Simulation summary

GGA-PBE run on CrN in #139, under +0.75% shear between [110] and [001] finished: nearest-neighbor distance averaged over all atoms = 2.060 Å, shortest N–neighbor distance in the first coordination shell = 2.060 Å, distance from nitrogen to the furthest atom in its first coordination sphere = 2.073 Å
GGA-PBEsol run on Ca2GaTaO6 in #87, same cell size and shape as Sr2GaTaO6 finished: nearest-neighbor distance averaged over all atoms = 2.091 Å, ⟨d⟩ from the Ca site to its 12 NNs = 2.798 Å
PBE+D3(BJ) run on BiSb3Se2Te3S in #8, under +1.2% shear between [010] and [100] finished: nearest-neighbor distance averaged over all atoms = 2.865 Å, shortest Se–neighbor distance in the first coordination shell = 2.750 Å, distance from selenium to the furthest atom in its first coordination sphere = 2.887 Å
GGA-PBEsol run on Ge2N2O in #36 (remark: doubtful) finished: nearest-neighbor distance averaged over all atoms = 1.790 Å, shortest Ge–neighbor distance in the first coordination shell = 1.766 Å
r²SCAN run on L12 Cu3Ag in #221, +2% (001) biaxial strain, out-of-plane dimension fixed finished: nearest-neighbor distance averaged over all atoms = 2.664 Å, shortest Cu–neighbor distance in the first coordination shell = 2.664 Å, distance from copper to the furthest atom in its first coordination sphere = 2.690 Å
GGA-PBE run on YAlN2 in #166, same cell size and shape as ScAlN2 finished: nearest-neighbor distance averaged over all atoms = 2.107 Å, ⟨d⟩ from the Y site to its 6 NNs = 2.264 Å
GGA-PBEsol run on TaNbB2 in #38, under +0.75% shear between [001] and [100] finished: nearest-neighbor distance averaged over all atoms = 2.129 Å, shortest Nb–neighbor distance in the first coordination shell = 2.386 Å, distance from niobium to the furthest atom in its first coordination sphere = 2.557 Å
GGA-PBEsol run on TiGaSb in Fdd2, +1.5% shear strain between [001] and [010] finished: nearest-neighbor distance averaged over all atoms = 2.728 Å, shortest Ti–neighbor distance in the first coordination shell = 2.716 Å, distance from titanium to the furthest atom in its first coordination sphere = 3.491 Å
rev-vdW-DF2 run on ScGe2SbTe5 in #156, +2% (0001) biaxial strain, out-of-plane dimension fixed finished: nearest-neighbor distance averaged over all atoms = 2.960 Å, shortest Sb–neighbor distance in the first coordination shell = 2.998 Å, distance from antimony to the furthest atom in its first coordination sphere = 3.292 Å
GGA-PBEsol run on NbOS, two-dimensional (2D) nanosheet finished: nearest-neighbor distance averaged over all atoms = 2.205 Å, geometric thickness (center to center of the outermost atoms) = 2.707 Å, lattice constant a = 3.120 Å, ⟨d⟩ from the S site to its 4 NNs = 2.515 Å
GGA-PBEsol run on K2ZrWO6 in #123, -2.4% (100) biaxial strain, out-of-plane dimension fixed finished: nearest-neighbor distance averaged over all atoms = 2.093 Å, shortest O–neighbor distance in the first coordination shell = 1.847 Å, distance from oxygen to the furthest atom in its first coordination sphere = 2.010 Å
GGA-PBEsol run on ScBi2FeO6 in #146, +1% (0001) biaxial strain, out-of-plane dimension fixed finished: nearest-neighbor distance averaged over all atoms = 2.064 Å, shortest O–neighbor distance in the first coordination shell = 1.962 Å, distance from oxygen to the furthest atom in its first coordination sphere = 2.526 Å
r²SCAN run on NbZrS2Te2, two-dimensional (2D) nanosheet, ε_biax = -1.2% in plane finished: nearest-neighbor distance averaged over all atoms = 2.609 Å, geometric thickness (center to center of the outermost atoms) = 3.859 Å, shortest Zr–neighbor distance in the first coordination shell = 2.546 Å, distance from zirconium to the furthest atom in its first coordination sphere = 2.546 Å
GGA-PBE run on Hf4ZrC2N3 in #44, +3% (001) biaxial strain, out-of-plane dimension fixed finished: nearest-neighbor distance averaged over all atoms = 2.311 Å, shortest N–neighbor distance in the first coordination shell = 2.286 Å, distance from nitrogen to the furthest atom in its first coordination sphere = 2.366 Å
GGA-PBEsol run on MoIrCoNi in #47, under +4.5% shear between [100] and [001] finished: nearest-neighbor distance averaged over all atoms = 2.552 Å, shortest Ir–neighbor distance in the first coordination shell = 2.552 Å, distance from iridium to the furthest atom in its first coordination sphere = 2.669 Å
rev-vdW-DF2 run on MgSiS3, two-dimensional (2D) nanosheet finished: nearest-neighbor distance averaged over all atoms = 2.373 Å, geometric thickness (center to center of the outermost atoms) = 6.028 Å, lattice constant a = 3.449 Å, ⟨d⟩ from the Mg site to its 3 NNs = 2.370 Å